DFT results

| Compound | Symmetry | Case | Functional | Result |
|---|---|---|---|---|
| monoclinic hafnia | #14 | Pd substitutional on Hf ($\mathrm{Pd_{Hf}}$), N↑ − N↓ equivalent to 2 μB at q = +2 and 1 μB at q = +1 | DD-r2SCAN | total mass-weighted distortion ΔQ (+2/+1) 3.31 amu^½ Å; max. atomic displacement, +2/+1 0.16 Å |
| beta-Si3N4 | P63/m | vacancy of N, on the N site with 3 Si neighbours at a mean 1.74 Å, net spin 1 μB at charge -2 and 0 μB at charge -3 | r2SCAN | total mass-weighted distortion ΔQ (-2/-3) 1.62 amu^½ Å; max. atomic displacement, -2/-3 0.14 Å |